amorphous In-Ga-Zn oxide (In:Ga:Zn = 1:2:1), O atom (bonded to 3 Ga; to 2 Ga and 1 Zn without the defect; 3.73 Å from the defect) at an O vacancy holding one H (charge +1; as H on metal; the missing O was bonded to 3 Ga; nearest metals Ga at 1.9 Å, Ga at 2.3 Å, Ga at 2.3 Å, Zn at 2.5 Å and Ga at 3.4 Å) / r²SCAN (remark: such values missed their lab check; a learned potential made the glass; the sign means little, as η is near 1) / C_Q (e²qQ/h) of ¹⁷O 3.57 MHz / asymmetry parameter η of the electric field gradient tensor 0.99
Σ41 (540)[001] symmetric tilt grain boundary in fcc Cu / LAK + Landauer transport (remark: the same calculation in r2SCAN missed its lab check; a lower structure may exist; may depend on the cell's size) / RA product 0.0593 fΩ m² / electron reflection coefficient R (mean) 6.48 % / Landauer–Büttiker conductance per unit area 1.092 ×10¹⁵ S/m²
α-cristobalite SiO2(101) with 4.9 single silanols per nm², O atom (in C6H17HfN2O2; bonded to O and Hf) of the adsorbed product of the step O-Hf(NEtMe)3* + H2O2 → O-Hf(NEtMe)2(OOH)* + HNEtMe (earlier: Hf(NEtMe)4 binds at O-H and loses NEtMe as HNEtMe), coverage 0.61 per nm² / r2SCAN ΔSCF on r2SCAN+rVV10 geometries (remark: not checked against measurements; the product may have lower forms) / initial-state part of the O 1s shift (relative to O bonded to H and O in gaseous H2O2) -0.73 eV
B- and P-doped silica glass with B:P:Si = 3:2:14 (simulated as Si28B6P4O75), reaction P-O + H2O → P-OH + H-O of one molecule with one P-O bond, for one 1.58 Å P–O bond chosen for a low-energy transition state, attacked P bonded to 4 O, leaving O bonded to 1 P and 1 Si with a bond angle of 131° / transition-state theory on r2SCAN+rVV10 (remark: not checked against measurements; the glass is a bond-switching model; other bonds change too; the highest of 3 saddles; the H passes by way of another atom; includes the molecule's move from another atom, where it may react more easily; rough, as the saddle's unstable mode wasn't resolved; a higher saddle may lie on the way; no tunnelling or back reaction) / log₁₀(k0/s⁻¹) at 25 °C, with the zero-point term absorbed into the prefactor k0 13.5 / log10 of the first-order rate constant in s⁻¹ at 400 °C for a molecule adjacent to the bond 3.9 / log₁₀(k0/s⁻¹) at 400 °C, with the zero-point term absorbed into the prefactor k0 13.4 / log10 of the first-order rate constant in s⁻¹ at 900 °C for a molecule adjacent to the bond 8.0 / log₁₀(k0/s⁻¹) at 900 °C, with the zero-point term absorbed into the prefactor k0 13.4